Computed values

harmonic transition-state theory on optB88-vdW//rev-vdW-DF2 predicts that CH3C(CH2)CHC(CH2)CH2* → CH3C(CH)CHC(CH2)CH2* + H* on Ru(10-15) (remark: the same calculation in rev-vdW-DF2 missed its lab check on barriers) has a log10 of the rate constant of the forward reaction in s⁻¹ at 200 °C of 6.2, a log10 of the rate constant of the forward reaction in s⁻¹ at 300 °C of 7.5, a log10 of the rate constant of the forward reaction in s⁻¹ at 400 °C of 8.4 and a base-10 logarithm of the per-site reverse rate constant in s⁻¹ at 300 °C and unit coverages of 7.9.
harmonic transition-state theory on rev-vdW-DF2 predicts that BHF2* → BF2* + H* on Mo(110) (remark: this method missed its lab check on barriers) has a log10 of the rate constant of the forward reaction in s⁻¹ at 200 °C of 12.3, a log10 of the rate constant of the forward reaction in s⁻¹ at 300 °C of 12.6, a log10 of the rate constant of the forward reaction in s⁻¹ at 400 °C of 12.8, a base-10 logarithm of the per-site reverse rate constant in s⁻¹ at 300 °C and unit coverages of 11.2 and a log10 γ at 300 °C, γ = reaction probability per gas-surface collision of 0.0.